Computed values

Crystal; Space group; Method; Result
Y5Fe2Te2; Cmcm, no. 63; DFT-r2SCAN; "current spin polarization P (maximized over direction) 0.0 %; maximal altermagnetic spin-splitting energy 0.00 eV; average AM spin splitting 0.000 eV"
CoO; P4_2/mnm, no. 136; r2SCAN+U+rVV10; "current spin polarization P (maximized over direction) 0.0 %; maximal altermagnetic spin-splitting energy 0.00 eV; average AM spin splitting 0.000 eV; E(lowest non-altermagnetic order) − E(lowest altermagnetic order) -18.4 meV per magnetic atom"
TiBr2; P-3m1; r2SCAN+U+rVV10; "current spin polarization P (maximized over direction) 0.0 %; maximal altermagnetic spin-splitting energy 0.00 eV; average AM spin splitting 0.000 eV"
LuRuO4; Pca2_1, no. 29; DFT-r2SCAN; "current spin polarization P (maximized over direction) 0.0 %; maximal altermagnetic spin-splitting energy 0.00 eV; average AM spin splitting 0.000 eV; E(lowest non-altermagnetic order) − E(lowest altermagnetic order) -1.6 meV per magnetic atom"
Mn2O3; C2/c, no. 15; r2SCAN+U; "current spin polarization P (maximized over direction) 0.0 %; maximal altermagnetic spin-splitting energy 0.00 eV; average AM spin splitting 0.000 eV; E(lowest non-altermagnetic order) − E(lowest altermagnetic order) -37.5 meV per magnetic atom"
CuTiF4; P21/c; r2SCAN+rVV10; "current spin polarization P (maximized over direction) 0.0 %; maximal altermagnetic spin-splitting energy 0.00 eV; average AM spin splitting 0.000 eV; E(lowest non-altermagnetic order) − E(lowest altermagnetic order) -13.7 meV per magnetic atom"
Na2CuF4; P2_1/c, no. 14; DFT-r2SCAN; "current spin polarization P (maximized over direction) 0.0 %; maximal altermagnetic spin-splitting energy 0.00 eV; average AM spin splitting 0.000 eV; E(lowest non-altermagnetic order) − E(lowest altermagnetic order) 0.0 meV per magnetic atom"
Rb2CoO3; Cmcm, no. 63; DFT-r2SCAN; "current spin polarization P (maximized over direction) 0.0 %; maximal altermagnetic spin-splitting energy 0.00 eV; average AM spin splitting 0.000 eV"
KV2H5; C2/m, no. 12; DFT-r2SCAN; "current spin polarization P (maximized over direction) 0.0 %; maximal altermagnetic spin-splitting energy 0.00 eV; average AM spin splitting 0.000 eV; E(lowest non-altermagnetic order) − E(lowest altermagnetic order) -0.2 meV per magnetic atom"
RbRuF6; R-3; r2SCAN+rVV10; "current spin polarization P (maximized over direction) 0.0 %; maximal altermagnetic spin-splitting energy 0.00 eV; average AM spin splitting 0.000 eV"
trirutile Cr2MoO6; -; r2SCAN+U; "current spin polarization P (maximized over direction) 0.0 %; maximal altermagnetic spin-splitting energy 0.00 eV; average AM spin splitting 0.000 eV; E(lowest non-altermagnetic order) − E(lowest altermagnetic order) -21.1 meV per magnetic atom"
CsNb2Cl5; I4mm, no. 107; r2SCAN+rVV10; "current spin polarization P (maximized over direction) 20 %; maximal altermagnetic spin-splitting energy 0.58 eV; average AM spin splitting 0.232 eV; E(lowest non-altermagnetic order) − E(lowest altermagnetic order) -0.3 meV per magnetic atom"